Simulation summary

With r2SCAN with spin–orbit coupling, we obtain for CrNi<sub>9</sub>In<sub>2</sub> (space group P4/mmm, #123) a magnetic anisotropy constant of -0.034 MJ/m³ and a magnetic anisotropy energy of -0.031 meV per magnetic atom.
With r2SCAN with spin–orbit coupling, we obtain for Sc<sub>6</sub>Mn<sub>2</sub>Ag (space group Immm, #71) a magnetic anisotropy constant of 0.034 MJ/m³ and a magnetic anisotropy energy of 0.021 meV per magnetic atom.
With r2SCAN with spin–orbit coupling, we obtain for MgCoRh<sub>2</sub>C (space group P4/mmm, #123) a magnetic anisotropy constant of 0.42 MJ/m³ and a magnetic anisotropy energy of 0.16 meV per magnetic atom.
Calculations on WCr<sub>2</sub>Rh<sub>9</sub> (space group R3m, #160) with r2SCAN with spin–orbit coupling yield a magnetic anisotropy constant of -0.22 MJ/m³ and a magnetic anisotropy energy of -0.12 meV per magnetic atom.
Calculations on Ti4CrMn5 (space group P4/mmm) with r2SCAN with spin–orbit coupling yield a magnetic anisotropy constant of 0.076 MJ/m³, a magnetic anisotropy energy of 0.011 meV per magnetic atom, a magnetic anisotropy field of 0.56 T, a magnetic hardness parameter of 0.90 and a bound on the energy product of 23 kJ/m³.
Calculations on MgZr2Co2 (space group Immm) with r2SCAN with spin–orbit coupling yield a magnetic anisotropy constant of 0.11 MJ/m³ and a magnetic anisotropy energy of 0.029 meV per magnetic atom.
With r2SCAN with spin–orbit coupling, we obtain for FeNi<sub>5</sub>Al<sub>6</sub> (space group Cmmm, #65) a magnetic anisotropy constant of 0.060 MJ/m³ and a magnetic anisotropy energy of 0.053 meV per magnetic atom.
Calculations on Fe<sub>2</sub>Rh<sub>3</sub>Pt<sub>3</sub> (space group Pmmm, #47) with r2SCAN with spin–orbit coupling yield a magnetic anisotropy constant of 1.35 MJ/m³, a magnetic anisotropy energy of 0.48 meV per magnetic atom, a magnetic anisotropy field of 3.7 T, a magnetic hardness parameter of 1.43 and a bound on the energy product of 167 kJ/m³.
With r2SCAN with spin–orbit coupling, we obtain for Sc<sub>2</sub>FeAgC (space group P4/mmm, #123) a magnetic anisotropy constant of -0.30 MJ/m³ and a magnetic anisotropy energy of -0.15 meV per magnetic atom.
With r2SCAN with spin–orbit coupling, we obtain for Y2Co3Ge (space group R-3m) a magnetic anisotropy constant of -0.21 MJ/m³ and a magnetic anisotropy energy of -0.043 meV per magnetic atom.
With r2SCAN with spin–orbit coupling, we obtain for Mn<sub>2</sub>FeRu (space group P4mm, #99) a magnetic anisotropy constant of -2.09 MJ/m³ and a magnetic anisotropy energy of -0.23 meV per magnetic atom.
With r2SCAN with spin–orbit coupling, we obtain for La<sub>2</sub>MgVN (space group P4/mmm, #123) a magnetic anisotropy constant of 0.31 MJ/m³ and a magnetic anisotropy energy of 0.22 meV per magnetic atom.
Calculations on HfFe<sub>2</sub>Al<sub>5</sub> (space group I4/mmm, #139) with r2SCAN with spin–orbit coupling yield a magnetic anisotropy constant of -1.10 MJ/m³ and a magnetic anisotropy energy of -0.41 meV per magnetic atom.
With r2SCAN with spin–orbit coupling, we obtain for Mo<sub>3</sub>MnB<sub>3</sub> (space group Cmcm, #63) a magnetic anisotropy constant of 0.83 MJ/m³, a magnetic anisotropy energy of 0.38 meV per magnetic atom, a magnetic anisotropy field of 6.5 T, a magnetic hardness parameter of 3.20 and a bound on the energy product of 20 kJ/m³.
With r2SCAN with spin–orbit coupling, we obtain for Co<sub>2</sub>ZnIn<sub>5</sub> (space group P4<sub>2</sub>/m, #84) a magnetic anisotropy constant of -0.19 MJ/m³ and a magnetic anisotropy energy of -0.094 meV per magnetic atom.
Calculations on La<sub>2</sub>YMgFe (space group P4/mmm, #123) with r2SCAN with spin–orbit coupling yield a magnetic anisotropy constant of 0.062 MJ/m³ and a magnetic anisotropy energy of 0.057 meV per magnetic atom.
Calculations on Y<sub>2</sub>MnCo (space group Amm2, #38) with r2SCAN with spin–orbit coupling yield a magnetic anisotropy constant of 0.066 MJ/m³ and a magnetic anisotropy energy of 0.018 meV per magnetic atom.
With r2SCAN with spin–orbit coupling, we obtain for ScNi3 (space group R-3m) a magnetic anisotropy constant of -0.38 MJ/m³ and a magnetic anisotropy energy of -0.041 meV per magnetic atom.
Calculations on TiV<sub>4</sub>Ru<sub>5</sub> (space group P4/mmm, #123) with r2SCAN with spin–orbit coupling yield a magnetic anisotropy constant of -0.047 MJ/m³ and a magnetic anisotropy energy of -0.010 meV per magnetic atom.
Calculations on CoPd<sub>3</sub> (space group P6<sub>3</sub>/mmc, #194) with r2SCAN with spin–orbit coupling yield a magnetic anisotropy constant of 1.88 MJ/m³, a magnetic anisotropy energy of 0.67 meV per magnetic atom, a magnetic anisotropy field of 7.5 T, a magnetic hardness parameter of 2.43 and a bound on the energy product of 79 kJ/m³. Experiment gives Co0.25Pd0.75 (alloy, Fm-3m) a magnetic anisotropy constant of 0.07 MJ/m³ (perpendicular film anisotropy Ku = MsHk/2, 50 nm sputtered film on MgO seed, nominal composition, approximate).
With r2SCAN with spin–orbit coupling, we obtain for NbCoRh (space group Ima2, #46) a magnetic anisotropy constant of 0.21 MJ/m³ and a magnetic anisotropy energy of 0.054 meV per magnetic atom.
Calculations on Cr2Zn9Ga3 (space group P-3m1) with r2SCAN with spin–orbit coupling yield a magnetic anisotropy constant of 0.15 MJ/m³ and a magnetic anisotropy energy of 0.10 meV per magnetic atom.
With r2SCAN with spin–orbit coupling, we obtain for MnCoGa<sub>2</sub> (space group I4/mmm, #139) a magnetic anisotropy constant of -0.30 MJ/m³ and a magnetic anisotropy energy of -0.049 meV per magnetic atom.
With r2SCAN with spin–orbit coupling, we obtain for Fe<sub>14</sub>CoGe (space group Cmmm, #65) a magnetic anisotropy constant of 0.48 MJ/m³, a magnetic anisotropy energy of 0.037 meV per magnetic atom, a magnetic anisotropy field of 0.50 T, a magnetic hardness parameter of 0.32 and a bound on the energy product of 752 kJ/m³.